Computed values

At the r2SCAN+rVV10 level, the reaction S(g) → S(surface) on initially bare RuAl(110), after adsorbing 8.0 S per nm² (1.00 nm² cell) (remark: this method missed its lab check; r2SCAN+rVV10's magnetism here may be an artefact) shows a mean reaction energy (from zero up to this coverage) of -5.28 eV.

At the HSE06 (relaxed in HSE06) level, low-density amorphous InGaZnO$_4$ (mass density 5.24 g/cm³) containing an H_i defect (average over sites) (remark: a learned potential made the glass; not checked against measurements; in r2SCAN it would probably ionise first at some sites) shows a lowest single-hop barrier (charge -1, H moves among the metals) of 0.72 eV.

At the harmonic transition-state theory on r2SCAN+rVV10//rev-vdW-DF2 level, the reaction Mo((CH3)3CN)2(N(CH3)2)2* + O* → Mo(CH3C(CH2)(CH3)N)((CH3)3CN)(N(CH3)2)2* + OH* on Mo(110) precovered with 9.1 O per nm² (surface cell area 1.75 nm²) (remark: the same calculation in rev-vdW-DF2 missed its lab check on clean surfaces' barriers; the layer rearranges into a higher form than its reference, and a lower one may exist; may be too fast, as any rise to the separated fragments isn't counted) shows a log10 of the forward rate constant in s⁻¹ (200 °C, per site at unit coverages) of -5.5, a log10 of the forward rate constant in s⁻¹ (300 °C, per site at unit coverages) of -2.2 and a log10 of the forward rate constant in s⁻¹ (400 °C, per site at unit coverages) of 0.1.

At the transition-state theory on ωB97M-V//r2SCAN+rVV10 level, the reaction O-H* + Hf(NMe2)4 → O-Hf(NMe2)3* + HNMe2 (Hf(NMe2)4 = tetrakis(dimethylamido)hafnium) at a full inhibitor layer of trimethoxy(propyl)silane (bound by Si(nPr)(OMe)3 + H* → SiC5H13O2* + CH4O; 2.8 per nm²), less one molecule per cell, on amorphous SiO2 with 4.1 OH per nm² (1.45 nm² cell, gas at 10 Pa) (remark: not checked against measurements; one patch of a glass that a learned potential made; the slab has a lower form; with estimated vibrations) shows a log10 of the net rate per site in s⁻¹, ignoring competing reactions (150 °C) of 4.1, a log10 of the net rate per site in s⁻¹, ignoring competing reactions (250 °C) of 3.3 and a log10 of the net rate per site in s⁻¹, ignoring competing reactions (350 °C) of 2.2.

According to r2SCAN, an H atom (neighbours Ga at 1.72 Å (which has 4 O), Ga at 1.85 Å (4 O); nearest O at 2.32 and 2.40 Å) at an O vacancy holding two H (charge +2; as one H on metal and a hydroxyl; the missing O was bonded to 4 Ga; nearest metals Ga at 1.8 Å, Ga at 2.0 Å, Ga at 2.2 Å, Ga at 2.2 Å and Ga at 3.3 Å) in amorphous In-Ga oxide (In:Ga = 1:2) (remark: such values missed their lab check, which had only other elements; a learned potential made the glass) has a quadrupole coupling C_Q of ²H of -0.038 MHz and a field-gradient asymmetry η of 0.60.

At the r2SCAN+rVV10 level, the removal of one surface atom as H2O(g) on hydroxylated (0001) surface of α-Al$_2$O$_3$, carrying 15.3 bridging OH per nm², with 1.5 HCl per nm² adsorbed (1.37 nm² surface cell) (remark: not checked against measurements; an upper bound) shows a removal energy (at the easiest site found, with any ligands taken from the surface) of 1.34 eV.

At the r2SCAN + Boltzmann transport with a constant mean free path level, tetragonal Si$_3$W$_5$ (relaxed using the r2SCAN functional) (remark: this method missed its lab check; a component's sign depends on the scattering that is assumed) shows an ordinary weak-field Hall coefficient at 295 K (negative if electron-like) (field along a) of -4.73 ×10⁻¹⁰ m³/C, an ordinary weak-field Hall coefficient at 295 K (negative if electron-like) (field along c) of -0.602 ×10⁻¹⁰ m³/C and an ordinary weak-field Hall coefficient at 295 K (negative if electron-like) (averaged over directions) of -3.35 ×10⁻¹⁰ m³/C.

According to r2SCAN on r2SCAN+rVV10 geometries, a surface Ni atom (bonded to 6 Si, and to Ru of the adsorbate; 1.2 Å below the adsorbate-free surface's top heavy atom) beside intact adsorbed RuO4 on bare NiSi(010), in the setting Pnma, whose b is the shortest axis (coverage 0.89 per nm²) (remark: the thin slab distorts; the surface is metastable, as it has a lower form; partly dissociated, with a bond stretched by over 18%; at best metastable, as a reacted form is lower) has a Bader charge of Ni (ground state) of -0.37 e and a Bader charge of Ni (with the core hole, counting its charge) of 0.00 e.

According to r2SCAN, Li on Si's site in diamond cubic Si in Fd-3m (charge -1, 2 unpaired electrons) (remark: rough, as its electronic state depends on the k-points) has a distance from Li to Si (the nearest Si) of 2.36 Å and a distance from Li to Si (the 2nd to 4th nearest Si) of 2.48 Å.

At the r2SCAN+rVV10//rev-vdW-DF2 level, loss of one H atom from adsorbed C$_2$H$_5$ to the surface, forming C$_2$H$_4$* and H*, on Al-terminated CuAl$_2$(001) (θ phase) (remark: not checked against measurements) shows a reaction energy (each species adsorbed separately) of 0.10 eV.

According to r2SCAN, interstitial C at the Σ5 (210)[001] symmetric tilt grain boundary in CsCl-type NiAl (one solute atom per 0.73 nm²) (remark: not checked against measurements) has a segregation energy from an interstitial site in bulk NiAl (negative if bound) (most stable site) of -1.97 eV.

At the unimolecular rate theory on PBE0-D3(BJ) level, gaseous Zn(C2H5)(dmap) (10 Pa in 100 Pa of N2, dmap: 1-dimethylamino-2-propoxide) (remark: the same calculation in ωB97M-V missed its lab check on main-group rates) shows a log10 of the total one-step unimolecular decomposition rate in s⁻¹ (100 °C) of -6.7, a log10 of the total one-step unimolecular decomposition rate in s⁻¹ (200 °C) of -2.4, a log10 of the total one-step unimolecular decomposition rate in s⁻¹ (300 °C) of 0.4, a log10 of the total one-step unimolecular decomposition rate in s⁻¹ (400 °C) of 2.4 and a temperature at which the total one-step unimolecular decomposition rate reaches 0.01 s⁻¹ of 215 °C.

According to DD-PBE0, interstitial O in amorphous In-Ga-Zn oxide (In:Ga:Zn = 2:3:1) (at a site where it rests at charge 0 as a peroxide ion, with O bonded to Ga at 1.94 Å, In at 2.25 Å, Ga at 2.29 Å, and O bonded to In at 2.21 Å, In at 2.35 Å) (remark: a learned potential made the glass; not checked against measurements, and a related check on crystals missed; one site in one model) has a transition level below conduction band (0/-2) of 1.47 eV and a transition level above valence band (0/-2) of 2.04 eV.

At the r2SCAN+rVV10 level, the etch step *Ti + *OH + HBr(g) → *Ti-Br + H2O(g) (HBr turning OH into H2O; once the site has reacted with 1 HBr) on pristine (101) facet of anatase TiO$_2$ (1.16 nm² surface cell) shows a highest occupied level of the slab (before the step, relative to vacuum) of -7.30 eV, a lowest unoccupied level of the slab (before the step, relative to vacuum) of -5.30 eV and a change in the cell's outward dipole (at the transition state, from the surface before the step) of -0.09 e Å.

According to RPBE-D3//r2SCAN+rVV10, AlMe3 adsorbed on AlN(0001), with NH2 on three in four of the top Al atoms and NH3 on the rest (molecular adsorbate, areal density 1.00 nm⁻²) (remark: not checked against measurements; the slab has an unscreened polarization field) has an adsorption energy (against half a free Al2Me6 molecule) of -0.61 eV.

According to r2SCAN, an O atom (bonded to 3 In; to 3 In and 1 Ga without the defect; 3.09 Å from the defect) at an O vacancy holding one H (charge +1; as H on metal; the missing O was bonded to 2 In, 1 Ga and 1 Zn; nearest metals In at 2.0 Å, In at 2.2 Å, Ga at 2.3 Å, Zn at 2.9 Å and Ga at 3.3 Å) in amorphous In-Ga-Zn oxide (In:Ga:Zn = 3:1:2) (remark: such values missed their lab check; a learned potential made the glass) has a quadrupole coupling C_Q of ¹⁷O of 4.04 MHz and a field-gradient asymmetry η of 0.63.